1. fcc Ir (space group Fm-3m, #225): DFT (PBEsol) phonon-limited resistivity at 300 K 4 μΩ cm; vs experiment: resistivity 5.1 μΩ cm (fcc, 293 K)
2. L12-ordered Fe3Pt, (111) in-plane biaxial strain of -3%: SCAN net moment 2.3 μB/atom; vs experiment: unstrained Fe3Pt (Cu3Au type, Pm-3m): saturation moment per atom 2.24 μB (0 K, ordered state)